Simulation summary

formation of Mo(s) and 2 C6H6(g) from Mo(C6H6)2(g); rev-vdW-DF2 (remark: this method missed its lab check, putting depositions too far uphill); electronic reaction energy -1.50 eV; reaction free energy with each gas at 1 bar (200 °C) -2.27 eV; reaction free energy with each gas at 1 bar (300 °C) -2.43 eV; reaction free energy with each gas at 1 bar (400 °C) -2.59 eV